Computed values

a learned potential, quasi-harmonic to first order, on a structure that the potential relaxed and DFT didn't predicts that La4Ir3 (space group I-43d) has a thermal expansion coefficient along the c axis at room temperature from a machine-learned potential of 9.7 ×10⁻⁶ K⁻¹.

a learned potential, quasi-harmonic to first order, on a structure that the potential relaxed and DFT didn't gives Ba4Sn3 (space group I-43d) a thermal expansion coefficient along the c axis at room temperature from a machine-learned potential of 16.0 ×10⁻⁶ K⁻¹.

a learned potential, quasi-harmonic to first order, on a structure that the potential relaxed and DFT didn't gives Ca3Mg4Ir3 (space group Im-3m, cubic) a thermal expansion coefficient along the c axis at room temperature from a machine-learned potential of 11.4 ×10⁻⁶ K⁻¹.

a learned potential, quasi-harmonic to first order, on a structure that the potential relaxed and DFT didn't gives TaNbSn (space group Cmcm, orthorhombic) a thermal expansion coefficient along the c axis at room temperature from a machine-learned potential of 7.0 ×10⁻⁶ K⁻¹.

a learned potential, quasi-harmonic to first order, on a structure that the potential relaxed and DFT didn't gives CaSnN2 (space group Pna2_1, orthorhombic) a thermal expansion coefficient along the c axis at room temperature from a machine-learned potential of 6.8 ×10⁻⁶ K⁻¹.

a learned potential, quasi-harmonic to first order, on a structure that the potential relaxed and DFT didn't predicts that LaTeBr (space group Pnma, orthorhombic) has a thermal expansion coefficient along the c axis at room temperature from a machine-learned potential of 14.6 ×10⁻⁶ K⁻¹.

a learned potential, quasi-harmonic to first order, on a structure that the potential relaxed and DFT didn't predicts that filled skutterudite BaOs4Sb12 has a thermal expansion coefficient along the c axis at room temperature from a machine-learned potential of 7.5 ×10⁻⁶ K⁻¹.

a learned potential, quasi-harmonic to first order, on a structure that the potential relaxed and DFT didn't gives Co8Al3B6 (space group Cmmm, orthorhombic) a thermal expansion coefficient along the c axis at room temperature from a machine-learned potential of 7.8 ×10⁻⁶ K⁻¹.

a learned potential, quasi-harmonic to first order, on a structure that the potential relaxed and DFT didn't gives Tb2Pd2In (space group P4/mbm, tetragonal) a thermal expansion coefficient along the c axis at room temperature from a machine-learned potential of 8.1 ×10⁻⁶ K⁻¹.

a learned potential, quasi-harmonic to first order, on a structure that the potential relaxed and DFT didn't gives MoCoB4 (space group P-6m2) a thermal expansion coefficient along the c axis at room temperature from a machine-learned potential of 4.6 ×10⁻⁶ K⁻¹.

a learned potential, quasi-harmonic to first order, on a structure that the potential relaxed and DFT didn't predicts that LuCu2Ga (space group Fm-3m) has a thermal expansion coefficient along the c axis at room temperature from a machine-learned potential of 16.8 ×10⁻⁶ K⁻¹.

a learned potential, quasi-harmonic to first order, on a structure that the potential relaxed and DFT didn't predicts that Nb5B3C (space group Cmcm, orthorhombic) has a thermal expansion coefficient along the c axis at room temperature from a machine-learned potential of 3.1 ×10⁻⁶ K⁻¹.

a learned potential, quasi-harmonic to first order, on a structure that the potential relaxed and DFT didn't gives La4AlSe3 (space group Pm-3m, cubic) a thermal expansion coefficient along the c axis at room temperature from a machine-learned potential of 9.6 ×10⁻⁶ K⁻¹.

Experimentally, RbZr2P3O12 (rhombohedral, NaZr2(PO4)3 type, R-3c) has a linear thermal expansion coefficient of -0.36 10⁻⁶/K (293 to 1273 K, average linear coefficient). a learned potential, quasi-harmonic to first order, on a structure that the potential relaxed and DFT didn't predicts that RbZr2P3O12 (space group P2_13, cubic) has a thermal expansion coefficient along the c axis at room temperature from a machine-learned potential of 0.4 ×10⁻⁶ K⁻¹.

In the lab, TaN (P-62m) shows a linear thermal expansion coefficient of 3.2 10⁻⁶/K (ε, hexagonal). a learned potential, quasi-harmonic to first order, on a structure that the potential relaxed and DFT didn't gives TaN (space group P-62m, hexagonal) a thermal expansion coefficient along the c axis at room temperature from a machine-learned potential of 5.2 ×10⁻⁶ K⁻¹.